Calculated properties

Formula, Space group, System, Method, Remark, Result
Al3 Ge1 Ru4, Im3̄m, -, HSE06 hybrid DFT, doubtful: it includes the strain energy of another functional's geometry, mixing enthalpy with respect to Pm3̄m RuAl and Pm3̄m RuGe -72.66 meV per atom
C4 Si3 Ti1, Pmm2, -0.5% biaxial strain in the (001) plane, HSE06 hybrid DFT, -, calculated bandgap 2.1 eV
BaSrO2, Pmma, -, PET-OMAD-S (machine-learned potential), -, mixing enthalpy with respect to P63/mmc BaO and P63/mmc SrO 44.92 meV per atom
Al1 Sb6 Y5, R3, -, r2SCAN meta-GGA, -, electronic density of states near the Fermi level (within about 0.4 eV) 0.154 states/eV per atom
Cl4 Sr1, P1̄, -, HLE16, doubtful, electron band mass 3.32 m_0
Al4 Pt2 Ru1, R3̄m, -2% uniaxial strain along [0001], HSE12s+SOC, -, calculated bandgap 0.0 eV
Be1 Mn3 Te4, Cm, -, HSEsol, -, hole effective mass (harmonic mean over directions) 0.677 m_0; maximum atom-resolved spin moment 4.544 Bohr magnetons
Nb1 Si2 Ti2, P4/mbm, -, rMS-RPBEl, -, electronic density of states near the Fermi level (within about 0.4 eV) 0.504 states/eV per atom
Be3 P2, P6₃/mmc, -, r2SCAN meta-GGA, -, calculated lowest direct band-gap energy E_dir 2.333 eV
Pt4S2Se5Te, P3m1, "+1.5% biaxial strain in the (0001) plane, other dimensions held", HSE06+D3(BJ), doubtful: it relaxed to a cell whose proportions differ from the given one's by over 8%, calculated bandgap 0.0 eV
Co1 Zr5, P4/mmm, +3% shear strain between [100] and [001], EAM (force field), without LO-TO splitting, ω_max(Γ) 218 cm⁻¹
GaAl2As3, P3m1, +1% biaxial strain in the (10-10) plane, HSE06 hybrid DFT, -, calculated lowest direct band-gap energy E_dir 1.887 eV